Calculations on orthorhombic CdCu₂GeS₄ with r²SCAN yield an energy liberated on incorporation of O₂ of 4.68 eV per molecule and a first-step gravimetric O₂ capacity of 1.5 %. Calculations on PbTl₂GeS₄ in Cc with r2SCAN+rVV10 (remark: the crystal is unstable) yield an energy liberated on incorporation of O₂ of 4.33 eV per molecule. With r2SCAN+D4, we obtain for zinc-blende CdTe an energy liberated on incorporation of O₂ of 3.54 eV per molecule and a first-step gravimetric O₂ capacity of 20.0 %. Calculations on TcLiN₂ in P6₃/mmc with r²SCAN yield an energy liberated on incorporation of O₂ of 5.11 eV per molecule and a first-step gravimetric O₂ capacity of 18.1 %. Calculations on SnKAs in P6₃mc with r2SCAN+rVV10 yield an energy liberated on incorporation of O₂ of 5.90 eV per molecule and a first-step gravimetric O₂ capacity of 8.7 %. Calculations on Pt₂PdEr in P4/mmm (species: O2, start: crystal) with GGA-PBE yield an energy liberated on incorporation of O₂ of 7.11 eV per molecule and a first-step gravimetric O₂ capacity of 1.2 %. With r2SCAN+D4, we obtain for Ge₂P₂S₆ in P2₁/c (remark: the crystal is unstable) an energy liberated on incorporation of O₂ of 6.49 eV per molecule. With r²SCAN, we obtain for CuRb₂SbSe₄ in P2₁/m (remark: the crystal is unstable) an energy liberated on incorporation of O₂ of 4.23 eV per molecule. Calculations on RhAgTe₄ in P2₁/c with r²SCAN yield an energy liberated on incorporation of O₂ of 3.26 eV per molecule and a first-step gravimetric O₂ capacity of 3.7 %. Calculations on Rb₂AsTe₂ in P1̄ with r2SCAN+rVV10 (remark: the crystal is unstable) yield an energy liberated on incorporation of O₂ of 5.23 eV per molecule. Calculations on ottemannite Sn₂S₃ with r2SCAN+rVV10 yield an energy liberated on incorporation of O₂ of 5.33 eV per molecule and a first-step gravimetric O₂ capacity of 4.8 %. Calculations on TlRb₃AsTe₄ in P3 with r2SCAN+rVV10 (remark: the crystal is unstable) yield an energy liberated on incorporation of O₂ of 6.53 eV per molecule.